Relaxed structures from a DFT study of Bi at the coincidence interface of Cu(111) with Ta-terminated rock-salt TaN(111)

They can include metastable forms and reference structures, such as a clean host or a free molecule. Learned potentials proposed many of the starting structures, and made any amorphous part.

A slab (BiCu90N27Ta36), relaxed in r2SCAN with the first 31 atoms held:
154
Lattice="8.849 2.1896 0 -6.3207 6.5687 0 0 0 35.55" pbc="T T F"
N 3.069 7.155 13.028
N 7.215 2.768 13.059
N 2.068 4.055 13.083
N 5.17 4.877 13.058
N -0.067 6.263 13.091
N 1.239 1.227 13.166
N 4.241 1.917 13.184
N -0.879 3.367 13.219
N -2.952 5.534 13.167
Ta 1.726 5.855 14.301
Ta -3.363 7.284 14.332
Ta 0.859 2.966 14.448
Ta 3.802 3.659 14.387
Ta -1.238 5.134 14.439
Ta 4.595 6.515 14.43
Ta -0.328 8.025 14.405
Ta 2.549 8.716 14.428
Ta 6.714 4.328 14.551
Cu 2.815 2.217 16.544
Cu 1.881 4.418 16.527
Cu 0.386 6.465 16.525
Cu 2.893 6.743 16.546
Cu 5.226 2.514 16.648
Cu 4.375 4.782 16.629
Cu -4.516 6.466 16.57
Cu -1.986 6.762 16.557
Cu 0.352 1.827 16.685
Cu 7.64 2.165 16.657
Cu -0.539 4.129 16.67
Cu -2.955 4.54 16.66
Cu -2.065 2.259 17.023
Ta -1.97 2.308 6.514
Ta 0.163 0.097 6.558
Ta 3.1 0.859 6.595
Ta 5.987 1.536 6.604
Ta 0.991 3.024 6.596
Ta 3.889 3.723 6.606
Ta -4.096 4.519 6.559
Ta -1.14 5.235 6.597
Ta 1.828 5.96 6.769
N -0.328 1.807 7.836
N 5.635 3.297 7.777
N -2.408 3.967 7.841
N 0.342 4.533 7.946
N 3.696 5.447 7.868
N -4.488 6.207 7.852
N 1.387 7.844 7.857
N 2.627 2.467 7.966
N -1.628 6.894 7.967
Ta 2.21 4.317 8.974
Ta 0.204 6.408 8.977
Ta 3.056 7.142 9.146
Ta 1.235 1.204 9.242
Ta 4.443 2.147 9.248
Ta 7.239 2.852 9.245
Ta 5.262 4.91 9.246
Ta -0.884 3.35 9.285
Ta -2.946 5.559 9.25
N 3.084 0.85 10.245
N 1.027 3.056 10.319
N -1.1 5.265 10.317
N 3.734 3.795 10.463
N 1.742 5.876 10.496
N -0.266 7.945 10.476
N 4.607 6.539 10.617
N 2.517 8.711 10.626
N 6.735 4.346 10.797
Ta 5.392 3.071 11.745
Ta -4.461 6.226 11.729
Ta -0.267 1.835 11.767
Ta 2.562 2.367 11.754
Ta -2.371 4.015 11.764
Ta 0.362 4.545 11.761
Ta -1.74 6.815 11.754
Ta 3.384 5.315 11.923
Ta 1.241 7.537 11.934
Cu 1.739 1.477 18.728
Cu 4.215 1.511 18.719
Cu 3.03 3.712 18.654
Cu -0.814 5.839 18.665
Cu -3.317 5.917 18.727
Cu 1.716 5.88 18.652
Cu 4.265 5.98 18.725
Cu 0.359 8.039 18.742
Cu 2.938 8.106 18.665
Cu 0.534 3.629 18.754
Cu -0.81 1.459 18.879
Cu -2.037 3.733 18.878
Cu 5.469 3.714 18.86
Cu 0.477 0.771 20.833
Cu 2.984 0.778 20.812
Cu 1.742 2.965 20.804
Cu 4.23 2.954 20.826
Cu -4.611 5.173 20.791
Cu -2.077 5.181 20.836
Cu 0.455 5.158 20.77
Cu 2.98 5.156 20.758
Cu 5.497 5.168 20.85
Cu -0.823 7.328 20.799
Cu 1.718 7.344 20.765
Cu 6.768 2.949 20.856
Cu -0.793 2.973 20.858
Cu -2.075 2.231 22.898
Cu 0.45 2.243 22.88
Cu 2.979 2.232 22.883
Cu 5.52 2.228 22.878
Cu 8.053 2.225 22.883
Cu -3.348 4.412 22.876
Cu -0.813 4.437 22.888
Cu 1.713 4.427 22.864
Cu 4.234 4.412 22.882
Cu -4.601 6.605 22.879
Cu -2.073 6.616 22.885
Cu 0.46 6.613 22.864
Cu 2.98 6.602 22.858
Cu 1.674 1.525 24.9
Cu 4.286 1.53 24.904
Cu -3.337 5.831 24.901
Cu -0.82 1.505 24.954
Cu -2.074 3.684 24.953
Cu 0.438 3.709 24.955
Cu 2.967 3.697 24.955
Cu 5.514 3.697 24.954
Cu -0.801 5.892 24.956
Cu 1.717 5.883 24.955
Cu 4.238 5.861 24.952
Cu 0.473 8.077 24.954
Cu 2.983 8.058 24.956
Cu 0.339 0.763 27.044
Cu -0.809 2.948 27.038
Cu 6.753 2.969 27.04
Cu 1.658 3.055 27.045
Cu 4.286 3.065 27.042
Cu -4.656 5.057 27.046
Cu -2.014 5.063 27.041
Cu 0.455 5.167 27.046
Cu 2.963 5.152 27.046
Cu 5.518 5.165 27.04
Cu -0.707 7.348 27.046
Cu 1.723 7.333 27.047
Bi 2.978 0.772 27.211
Cu -2.079 2.237 29.079
Cu 0.454 2.22 29.13
Cu 5.49 2.241 29.13
Cu 8.013 2.224 29.115
Cu -3.331 4.44 29.131
Cu -0.793 4.413 29.112
Cu 1.719 4.432 29.122
Cu 4.244 4.452 29.112
Cu 0.451 6.607 29.123
Cu 2.97 6.618 29.124
Cu 2.979 2.313 29.428
Cu -4.672 6.58 29.437
Cu -2.013 6.579 29.435

A slab (BiCu90N27Ta36), relaxed in r2SCAN with the first 31 atoms held:
154
Lattice="8.849 2.1896 0 -6.3207 6.5687 0 0 0 35.55" pbc="T T F"
N 3.069 7.155 13.028
N 7.215 2.768 13.059
N 2.068 4.055 13.083
N 5.17 4.877 13.058
N -0.067 6.263 13.091
N 1.239 1.227 13.166
N 4.241 1.917 13.184
N -0.879 3.367 13.219
N -2.952 5.534 13.167
Ta 1.726 5.855 14.301
Ta -3.363 7.284 14.332
Ta 0.859 2.966 14.448
Ta 3.802 3.659 14.387
Ta -1.238 5.134 14.439
Ta 4.595 6.515 14.43
Ta -0.328 8.025 14.405
Ta 2.549 8.716 14.428
Ta 6.714 4.328 14.551
Cu 2.815 2.217 16.544
Cu 1.881 4.418 16.527
Cu 0.386 6.465 16.525
Cu 2.893 6.743 16.546
Cu 5.226 2.514 16.648
Cu 4.375 4.782 16.629
Cu -4.516 6.466 16.57
Cu -1.986 6.762 16.557
Cu 0.352 1.827 16.685
Cu 7.64 2.165 16.657
Cu -0.539 4.129 16.67
Cu -2.955 4.54 16.66
Cu -2.065 2.259 17.023
Ta -1.977 2.304 6.521
Ta 0.159 0.089 6.575
Ta 3.089 0.85 6.602
Ta 5.978 1.527 6.603
Ta 0.984 3.018 6.599
Ta 3.878 3.716 6.604
Ta -4.105 4.516 6.576
Ta -1.148 5.23 6.6
Ta 1.819 5.954 6.775
N -0.335 1.804 7.842
N 5.627 3.29 7.779
N -2.412 3.963 7.848
N 0.333 4.527 7.949
N 3.7 5.427 7.874
N -4.494 6.204 7.872
N 1.367 7.85 7.863
N 2.627 2.465 7.968
N -1.633 6.894 7.968
Ta 2.203 4.313 8.975
Ta 0.199 6.403 8.979
Ta 3.037 7.125 9.124
Ta 4.442 2.147 9.249
Ta 1.233 1.216 9.251
Ta 7.229 2.854 9.25
Ta -0.886 3.35 9.29
Ta 5.264 4.901 9.251
Ta -2.936 5.561 9.26
N 3.081 0.849 10.249
N 1.025 3.06 10.327
N -1.097 5.264 10.325
N 3.732 3.793 10.463
N 1.741 5.875 10.495
N -0.269 7.944 10.479
N 4.598 6.544 10.6
N 2.52 8.702 10.608
N 6.736 4.345 10.805
Ta 5.39 3.071 11.747
Ta -4.462 6.225 11.73
Ta -0.267 1.828 11.765
Ta 2.561 2.366 11.756
Ta -2.378 4.015 11.762
Ta 0.362 4.546 11.765
Ta -1.743 6.815 11.757
Ta 3.386 5.316 11.921
Ta 1.242 7.538 11.935
Cu 1.716 5.873 18.648
Cu 1.738 1.468 18.73
Cu 4.212 1.505 18.72
Cu 0.535 3.617 18.75
Cu 3.028 3.705 18.653
Cu -0.816 5.835 18.662
Cu -3.315 5.911 18.728
Cu 4.266 5.974 18.726
Cu 0.357 8.034 18.74
Cu 2.939 8.099 18.663
Cu -0.811 1.45 18.88
Cu -2.032 3.726 18.883
Cu 5.468 3.71 18.86
Cu 2.979 5.146 20.749
Cu 0.473 0.753 20.836
Cu 2.982 0.767 20.82
Cu 1.741 2.948 20.803
Cu 4.227 2.944 20.827
Cu 0.452 5.146 20.758
Cu -4.609 5.166 20.79
Cu -2.077 5.172 20.84
Cu -0.828 7.321 20.798
Cu 1.714 7.333 20.755
Cu 6.76 2.942 20.86
Cu -0.787 2.957 20.864
Cu 5.498 5.163 20.855
Cu 1.71 4.414 22.84
Cu 0.45 6.599 22.849
Cu 2.978 6.597 22.837
Cu -2.075 2.227 22.903
Cu 0.463 2.213 22.892
Cu 2.977 2.216 22.891
Cu 5.5 2.215 22.89
Cu 8.036 2.21 22.879
Cu -3.344 4.421 22.89
Cu -0.811 4.42 22.884
Cu 4.231 4.409 22.869
Cu -4.6 6.596 22.892
Cu -2.079 6.608 22.894
Cu -0.815 1.486 24.947
Cu 0.452 3.68 24.93
Cu 2.97 3.683 24.93
Cu 5.498 3.684 24.94
Cu -0.816 5.874 24.944
Cu 1.712 5.869 24.912
Cu 4.235 5.87 24.928
Cu 2.974 8.05 24.931
Cu 0.442 8.053 24.942
Cu 1.72 1.484 24.962
Cu 4.239 1.49 24.96
Cu -2.082 3.691 24.958
Cu -3.342 5.872 24.961
Cu 0.451 0.747 26.992
Cu 2.992 0.742 27.038
Cu 1.709 2.939 26.995
Cu 4.229 2.945 26.993
Cu 6.757 2.94 26.989
Cu -0.819 2.951 26.988
Cu -4.609 5.131 26.993
Cu 0.446 5.138 26.983
Cu 2.97 5.135 26.979
Cu 5.501 5.141 26.994
Cu -2.078 5.158 27.031
Cu -0.837 7.315 27.025
Cu 1.702 7.322 26.988
Cu -2.085 2.207 29.022
Cu 0.434 2.211 29.024
Cu 2.954 2.239 29.049
Cu 5.512 2.241 29.042
Cu 8.029 2.215 29.022
Cu -3.367 4.376 29.044
Cu -0.802 4.372 29.042
Cu 1.714 4.397 29.02
Cu 4.233 4.411 29.023
Cu -4.65 6.588 29.048
Cu 0.471 6.588 29.039
Cu 2.961 6.585 29.021
Bi -2.086 6.589 30.059

A slab (BiCu91N27Ta36), relaxed in r2SCAN with the first 31 atoms held:
155
Lattice="8.849 2.1896 0 -6.3207 6.5687 0 0 0 35.55" pbc="T T F"
N 3.069 7.155 13.028
N 7.215 2.768 13.059
N 2.068 4.055 13.083
N 5.17 4.877 13.058
N -0.067 6.263 13.091
N 1.239 1.227 13.166
N 4.241 1.917 13.184
N -0.879 3.367 13.219
N -2.952 5.534 13.167
Ta 1.726 5.855 14.301
Ta -3.363 7.284 14.332
Ta 0.859 2.966 14.448
Ta 3.802 3.659 14.387
Ta -1.238 5.134 14.439
Ta 4.595 6.515 14.43
Ta -0.328 8.025 14.405
Ta 2.549 8.716 14.428
Ta 6.714 4.328 14.551
Cu 2.815 2.217 16.544
Cu 1.881 4.418 16.527
Cu 0.386 6.465 16.525
Cu 2.893 6.743 16.546
Cu 5.226 2.514 16.648
Cu 4.375 4.782 16.629
Cu -4.516 6.466 16.57
Cu -1.986 6.762 16.557
Cu 0.352 1.827 16.685
Cu 7.64 2.165 16.657
Cu -0.539 4.129 16.67
Cu -2.955 4.54 16.66
Cu -2.065 2.259 17.023
Bi -0.483 2.771 4.236
Ta 0.146 0.101 6.494
Ta -2.059 2.259 6.509
Ta -4.133 4.535 6.538
Ta 3.107 0.86 6.56
Ta 5.978 1.547 6.596
Ta 1.055 3.055 6.589
Ta 3.902 3.726 6.616
Ta -1.131 5.264 6.564
Ta 1.829 5.973 6.76
N -0.333 1.815 7.763
N -2.405 3.986 7.778
N -4.504 6.215 7.81
N 1.402 7.834 7.842
N 5.586 3.248 7.862
N 0.336 4.545 7.922
N 3.671 5.456 7.87
N 2.665 2.465 7.981
N -1.634 6.901 7.956
Ta 2.195 4.331 8.985
Ta 0.209 6.406 8.979
Ta 1.201 1.194 9.19
Ta 7.281 2.853 9.233
Ta -0.89 3.353 9.244
Ta 5.264 4.958 9.236
Ta -2.968 5.535 9.204
Ta 3.076 7.162 9.182
Ta 4.411 2.111 9.309
N 3.042 0.819 10.237
N 1.017 3.039 10.299
N -1.12 5.261 10.291
N 3.744 3.82 10.449
N 1.737 5.876 10.51
N -0.239 7.948 10.473
N 4.62 6.549 10.649
N 2.53 8.725 10.653
N 6.73 4.343 10.78
Ta 2.568 2.376 11.742
Ta 5.387 3.064 11.734
Ta 0.352 4.537 11.745
Ta -4.446 6.237 11.741
Ta -1.733 6.816 11.742
Ta -0.27 1.847 11.77
Ta -2.358 4.013 11.768
Ta 3.38 5.317 11.929
Ta 1.245 7.531 11.943
Cu 1.718 5.874 18.647
Cu 1.741 1.47 18.728
Cu 4.214 1.506 18.72
Cu 3.031 3.706 18.651
Cu -0.813 5.835 18.662
Cu -3.314 5.913 18.728
Cu 4.269 5.975 18.724
Cu 0.358 8.033 18.739
Cu 2.941 8.1 18.664
Cu 0.535 3.62 18.751
Cu -0.809 1.452 18.879
Cu -2.033 3.729 18.88
Cu 5.47 3.709 18.862
Cu 2.982 5.146 20.747
Cu 0.478 0.757 20.833
Cu 2.985 0.768 20.818
Cu 1.742 2.95 20.801
Cu 4.227 2.945 20.827
Cu 0.456 5.146 20.76
Cu -4.606 5.165 20.79
Cu -2.074 5.173 20.839
Cu -0.826 7.321 20.797
Cu 1.718 7.333 20.754
Cu 6.764 2.938 20.858
Cu -0.789 2.958 20.86
Cu 5.5 5.163 20.853
Cu 1.714 4.413 22.845
Cu 0.455 6.601 22.846
Cu 2.98 6.595 22.839
Cu -2.076 2.22 22.899
Cu 0.46 2.217 22.889
Cu 2.976 2.217 22.89
Cu 5.501 2.216 22.886
Cu 8.044 2.211 22.875
Cu -3.342 4.417 22.886
Cu -0.808 4.42 22.881
Cu 4.234 4.41 22.874
Cu -4.599 6.595 22.887
Cu -2.076 6.607 22.892
Cu -0.813 1.486 24.945
Cu -2.077 3.684 24.946
Cu 0.451 3.682 24.934
Cu 2.972 3.683 24.935
Cu 5.501 3.682 24.944
Cu -0.81 5.875 24.937
Cu 1.714 5.871 24.917
Cu 4.24 5.871 24.932
Cu 0.449 8.059 24.934
Cu 2.98 8.053 24.935
Cu 1.714 1.488 24.951
Cu 4.24 1.494 24.953
Cu -3.34 5.871 24.952
Cu 0.447 0.75 27
Cu 2.975 0.754 27.007
Cu -0.816 2.943 26.995
Cu 1.709 2.944 26.998
Cu 4.235 2.946 27
Cu 6.765 2.944 26.996
Cu -4.609 5.132 26.998
Cu -2.077 5.136 27.001
Cu 0.449 5.135 26.99
Cu 2.973 5.135 26.99
Cu 5.502 5.136 26.996
Cu -0.816 7.324 26.999
Cu 1.71 7.322 26.99
Cu -2.082 2.212 29.037
Cu 0.446 2.21 29.039
Cu 2.974 2.212 29.044
Cu 5.502 2.213 29.039
Cu 8.03 2.21 29.037
Cu -3.345 4.402 29.039
Cu -0.815 4.401 29.037
Cu 1.71 4.401 29.035
Cu 4.238 4.403 29.038
Cu -4.61 6.589 29.044
Cu -2.08 6.591 29.044
Cu 0.448 6.59 29.036
Cu 2.974 6.59 29.035

A slab (BiCu91N27Ta36), relaxed in r2SCAN with the first 31 atoms held:
155
Lattice="8.849 2.1896 0 -6.3207 6.5687 0 0 0 35.55" pbc="T T F"
N 3.069 7.155 13.028
N 7.215 2.768 13.059
N 2.068 4.055 13.083
N 5.17 4.877 13.058
N -0.067 6.263 13.091
N 1.239 1.227 13.166
N 4.241 1.917 13.184
N -0.879 3.367 13.219
N -2.952 5.534 13.167
Ta 1.726 5.855 14.301
Ta -3.363 7.284 14.332
Ta 0.859 2.966 14.448
Ta 3.802 3.659 14.387
Ta -1.238 5.134 14.439
Ta 4.595 6.515 14.43
Ta -0.328 8.025 14.405
Ta 2.549 8.716 14.428
Ta 6.714 4.328 14.551
Cu 2.815 2.217 16.544
Cu 1.881 4.418 16.527
Cu 0.386 6.465 16.525
Cu 2.893 6.743 16.546
Cu 5.226 2.514 16.648
Cu 4.375 4.782 16.629
Cu -4.516 6.466 16.57
Cu -1.986 6.762 16.557
Cu 0.352 1.827 16.685
Cu 7.64 2.165 16.657
Cu -0.539 4.129 16.67
Cu -2.955 4.54 16.66
Cu -2.065 2.259 17.023
Bi -2.192 6.36 4.248
Ta -1.97 2.286 6.514
Ta -4.075 4.515 6.492
Ta 0.14 0.11 6.552
Ta 3.055 0.921 6.587
Ta 5.999 1.551 6.563
Ta 0.994 3.041 6.625
Ta 3.906 3.747 6.592
Ta -1.082 5.188 6.569
Ta 1.847 5.966 6.755
N -0.321 1.809 7.839
N 5.642 3.299 7.774
N -2.415 3.992 7.814
N 3.703 5.476 7.85
N -4.466 6.178 7.813
N 1.401 7.834 7.837
N -1.612 6.882 7.934
N 2.629 2.517 7.995
N 0.38 4.54 7.997
Ta 2.239 4.344 8.995
Ta 0.221 6.431 8.983
Ta 1.253 1.181 9.221
Ta 4.458 2.148 9.237
Ta 7.255 2.855 9.242
Ta 5.262 4.935 9.239
Ta -2.957 5.55 9.239
Ta 3.076 7.167 9.172
Ta -0.884 3.361 9.275
N 3.101 0.851 10.234
N 1.026 3.041 10.303
N -1.103 5.275 10.307
N 3.753 3.795 10.475
N 1.746 5.878 10.52
N -0.258 7.947 10.478
N 4.613 6.536 10.637
N 2.513 8.726 10.645
N 6.735 4.34 10.787
Ta 2.555 2.363 11.746
Ta 5.4 3.062 11.746
Ta -4.458 6.233 11.724
Ta -0.265 1.847 11.777
Ta -2.363 4.013 11.764
Ta 0.357 4.536 11.751
Ta -1.734 6.816 11.75
Ta 3.383 5.318 11.938
Ta 1.243 7.53 11.939
Cu 1.714 5.865 18.647
Cu 1.738 1.46 18.728
Cu 4.211 1.498 18.72
Cu 3.028 3.697 18.651
Cu -0.817 5.825 18.661
Cu -3.318 5.903 18.73
Cu 4.264 5.965 18.727
Cu 0.355 8.023 18.737
Cu 2.938 8.09 18.666
Cu 0.532 3.61 18.751
Cu -0.813 1.441 18.878
Cu -2.037 3.72 18.883
Cu 5.468 3.701 18.861
Cu 2.976 5.131 20.749
Cu 0.472 0.742 20.833
Cu 2.98 0.753 20.819
Cu 1.736 2.934 20.801
Cu 4.222 2.931 20.826
Cu -4.612 5.15 20.792
Cu 0.45 5.131 20.76
Cu -2.079 5.159 20.841
Cu -0.831 7.306 20.796
Cu 1.712 7.318 20.755
Cu -0.795 2.942 20.861
Cu 6.759 2.923 20.856
Cu 5.495 5.148 20.855
Cu 1.707 4.394 22.846
Cu 0.447 6.582 22.846
Cu 2.973 6.576 22.84
Cu -2.083 2.2 22.9
Cu 0.453 2.198 22.89
Cu 2.97 2.199 22.89
Cu 5.495 2.196 22.886
Cu 8.037 2.191 22.875
Cu -3.349 4.398 22.888
Cu -0.815 4.4 22.882
Cu 4.227 4.39 22.875
Cu -4.606 6.576 22.888
Cu -2.083 6.589 22.894
Cu -0.821 1.464 24.946
Cu -2.085 3.661 24.947
Cu 0.443 3.659 24.935
Cu 2.963 3.661 24.936
Cu 5.493 3.659 24.945
Cu 1.705 5.848 24.918
Cu 4.231 5.849 24.933
Cu -0.818 5.853 24.938
Cu 0.441 8.036 24.933
Cu 2.971 8.03 24.935
Cu 1.706 1.465 24.951
Cu 4.232 1.472 24.954
Cu -3.348 5.849 24.953
Cu 0.439 0.725 27
Cu -0.825 2.918 26.997
Cu 1.7 2.919 26.999
Cu 4.226 2.922 27.001
Cu 6.757 2.919 26.997
Cu -4.618 5.107 26.999
Cu -2.086 5.111 27.002
Cu 0.44 5.11 26.991
Cu 2.964 5.111 26.991
Cu 5.493 5.111 26.997
Cu -3.354 7.298 27.008
Cu -0.824 7.3 26.999
Cu 1.701 7.297 26.991
Cu -2.091 2.187 29.038
Cu 0.437 2.185 29.04
Cu 2.965 2.187 29.044
Cu 5.493 2.188 29.04
Cu 8.021 2.185 29.038
Cu -3.354 4.377 29.041
Cu -0.824 4.376 29.039
Cu 1.701 4.376 29.036
Cu 4.229 4.378 29.039
Cu -4.619 6.564 29.045
Cu -2.089 6.566 29.044
Cu 0.439 6.565 29.037
Cu 2.965 6.565 29.036

A slab (BiCu91N27Ta36), relaxed in r2SCAN with the first 31 atoms held:
155
Lattice="8.849 2.1896 0 -6.3207 6.5687 0 0 0 35.55" pbc="T T F"
N 3.069 7.155 13.028
N 7.215 2.768 13.059
N 2.068 4.055 13.083
N 5.17 4.877 13.058
N -0.067 6.263 13.091
N 1.239 1.227 13.166
N 4.241 1.917 13.184
N -0.879 3.367 13.219
N -2.952 5.534 13.167
Ta 1.726 5.855 14.301
Ta -3.363 7.284 14.332
Ta 0.859 2.966 14.448
Ta 3.802 3.659 14.387
Ta -1.238 5.134 14.439
Ta 4.595 6.515 14.43
Ta -0.328 8.025 14.405
Ta 2.549 8.716 14.428
Ta 6.714 4.328 14.551
Cu 2.815 2.217 16.544
Cu 1.881 4.418 16.527
Cu 0.386 6.465 16.525
Cu 2.893 6.743 16.546
Cu 5.226 2.514 16.648
Cu 4.375 4.782 16.629
Cu -4.516 6.466 16.57
Cu -1.986 6.762 16.557
Cu 0.352 1.827 16.685
Cu 7.64 2.165 16.657
Cu -0.539 4.129 16.67
Cu -2.955 4.54 16.66
Cu -2.065 2.259 17.023
Bi 1.185 8.384 4.265
Ta -1.887 2.423 6.416
Ta 0.293 0.215 6.489
Ta -3.969 4.58 6.477
Ta 3.142 0.899 6.633
Ta 5.984 1.561 6.635
Ta 1.043 3.108 6.625
Ta -1.08 5.256 6.607
Ta 3.965 3.831 6.711
Ta 1.861 6.011 6.701
N 5.805 3.4 7.692
N 1.495 7.859 7.721
N -0.296 1.848 7.823
N -2.373 4.019 7.847
N 3.676 5.625 7.807
N -4.441 6.17 7.888
N 2.555 2.432 8.006
N 0.443 4.619 8.009
N -1.617 6.836 8.009
Ta 2.328 4.306 9.037
Ta 4.445 2.17 9.072
Ta 0.268 6.496 9.052
Ta 1.248 1.191 9.248
Ta 7.274 2.796 9.186
Ta 5.214 4.92 9.195
Ta 3.004 7.142 9.183
Ta -0.857 3.374 9.28
Ta -2.916 5.587 9.305
N 3.129 0.905 10.255
N 1.043 3.061 10.319
N -1.065 5.272 10.331
N 3.811 3.721 10.515
N 1.749 5.84 10.549
N -0.344 8.011 10.481
N 4.609 6.526 10.622
N 6.723 4.334 10.708
N 2.509 8.724 10.678
Ta -4.466 6.222 11.717
Ta -0.275 1.837 11.759
Ta 2.543 2.351 11.768
Ta 5.444 3.072 11.827
Ta -2.369 4.001 11.752
Ta 0.364 4.539 11.775
Ta -1.746 6.798 11.766
Ta 3.381 5.331 11.929
Ta 1.234 7.535 11.902
Cu 1.716 5.871 18.647
Cu 1.739 1.464 18.728
Cu 4.213 1.502 18.721
Cu 3.03 3.702 18.652
Cu -0.815 5.83 18.662
Cu -3.316 5.907 18.73
Cu 4.266 5.971 18.726
Cu 0.357 8.029 18.738
Cu 2.94 8.095 18.667
Cu 0.533 3.615 18.751
Cu -0.811 1.448 18.88
Cu -2.035 3.724 18.883
Cu 5.469 3.706 18.862
Cu 2.979 5.139 20.749
Cu 0.475 0.75 20.834
Cu 2.982 0.76 20.819
Cu 1.74 2.942 20.801
Cu 4.225 2.938 20.827
Cu 0.453 5.139 20.76
Cu -4.609 5.158 20.792
Cu -2.076 5.167 20.84
Cu -0.828 7.314 20.797
Cu 1.715 7.326 20.755
Cu 6.762 2.931 20.858
Cu -0.791 2.951 20.862
Cu 5.498 5.156 20.855
Cu 1.711 4.404 22.846
Cu 0.452 6.592 22.847
Cu 2.977 6.586 22.841
Cu -2.079 2.211 22.899
Cu 0.457 2.208 22.89
Cu 2.974 2.208 22.89
Cu 5.498 2.207 22.887
Cu 8.041 2.202 22.876
Cu -3.345 4.409 22.888
Cu -0.81 4.411 22.882
Cu 4.231 4.4 22.875
Cu -4.601 6.586 22.888
Cu -2.079 6.599 22.893
Cu -0.816 1.476 24.946
Cu -2.08 3.674 24.947
Cu 0.448 3.672 24.935
Cu 2.968 3.673 24.936
Cu 5.498 3.672 24.945
Cu -0.813 5.865 24.938
Cu 1.71 5.861 24.918
Cu 4.236 5.861 24.933
Cu 0.446 8.049 24.934
Cu 2.976 8.043 24.936
Cu 1.711 1.478 24.952
Cu 4.237 1.484 24.954
Cu -3.343 5.861 24.953
Cu 0.444 0.739 27.001
Cu 2.972 0.744 27.009
Cu -0.819 2.933 26.997
Cu 1.706 2.933 26.999
Cu 4.231 2.936 27.002
Cu 6.762 2.933 26.997
Cu -4.613 5.122 27
Cu -2.081 5.125 27.002
Cu 0.446 5.124 26.991
Cu 2.969 5.125 26.991
Cu 5.498 5.125 26.997
Cu -0.819 7.314 27
Cu 1.707 7.311 26.991
Cu -2.086 2.202 29.038
Cu 0.443 2.2 29.04
Cu 2.97 2.201 29.045
Cu 5.499 2.203 29.04
Cu 8.027 2.2 29.038
Cu -3.348 4.392 29.041
Cu -0.819 4.391 29.039
Cu 1.707 4.391 29.037
Cu 4.235 4.393 29.039
Cu -4.613 6.579 29.045
Cu -2.083 6.581 29.044
Cu 0.445 6.58 29.037
Cu 2.971 6.58 29.037
